PBEsol+U predicts that ordered Hf$_{0.25}$Zr$_{0.5}$Ti$_{0.25}$Se$_{2}$ (P$\bar{4}$m2) has a volume per atom of 23.0 Å³/atom.